{"compound": "Cu2CdSiTeS3", "space_group": "Cm, #8", "system": "(111) facet, terminated by Cu over S, from the bulk band edges", "method": "r2SCAN meta-GGA", "electron affinity [eV]": 4.21}
{"compound": "Be2(BO3)F", "space_group": "R-3c, #167", "system": "(10-14) facet, terminated by O over Be, from the bulk band edges", "method": "HSE06 hybrid DFT", "electron affinity [eV]": 1.26}
{"compound": "Ba2NiF6", "space_group": "I4/mmm, #139", "system": "(001) facet, terminated by a half-occupied layer of Ba over 2 F, from the bulk band edges", "method": "HSE06 hybrid DFT", "electron affinity [eV]": -1.74}
{"compound": "CdZn3Te4", "space_group": "P-43m, #215", "system": "(100) facet, terminated by a half-occupied layer of Zn over 2 Te, from the bulk band edges", "method": "r2SCAN+rVV10", "electron affinity [eV]": 3.67}
{"compound": "monoclinic lanthanum dititanate", "system": "(001) facet, terminated by O over O, La, O, O and La, from the bulk band edges", "method": "HSE06 hybrid DFT", "electron affinity [eV]": 3.05}
{"compound": "MnCr2Se4", "space_group": "C2/m, #12", "system": "(20-1) facet, terminated by Se over Cr, from the bulk band edges", "method": "HSE06 hybrid DFT", "electron affinity [eV]": 4.46}
{"compound": "AgCu2PS4", "space_group": "Pmn21", "system": "(010) surface, ending in 2 S over 2 Cu, from the bulk band edges", "method": "HSE06 hybrid DFT", "electron affinity [eV]": 3.47}
{"compound": "SnGeO3", "space_group": "R-3, #148", "system": "(0001) facet, terminated by Sn over 3 O, from the bulk band edges", "method": "HSE06 hybrid DFT", "electron affinity [eV]": 2.30}
{"compound": "FeSi64", "space_group": "P-43m", "system": "(100) surface, ending in 8 Si over 8 Si, 8 Si, 8 Si, 8 Si, 8 Si and FeSi8, from the bulk band edges", "method": "HSE06 hybrid DFT", "electron affinity [eV]": 4.30}
{"compound": "BaSrTa2O7", "space_group": "Immm, #71", "system": "(001) facet, terminated by Ba over 2 O, from the bulk band edges", "method": "r2SCAN meta-GGA", "electron affinity [eV]": 1.68}
{"compound": "hexagonal FeInO3", "system": "(10-10) facet, terminated by FeO2 over In2O2, from the bulk band edges", "method": "r2SCAN+U", "electron affinity [eV]": 3.82}
{"compound": "C12H24MgO2", "space_group": "P-1, #2", "system": "(001) facet, terminated by H2C over 3 H, from the bulk band edges", "method": "HSE06 hybrid DFT", "electron affinity [eV]": -0.28}